{"formula": "Ca4LiSn2", "sg": "R-3m", "xc": "PBEsol", "density of states within about 0.2 eV of the Fermi energy [states/eV per atom]": 0.472}
{"formula": "AuSn4P2", "sg": "C2/m", "xc": "rev-vdW-DF2", "density of states within about 0.2 eV of the Fermi energy [states/eV per atom]": 0.329}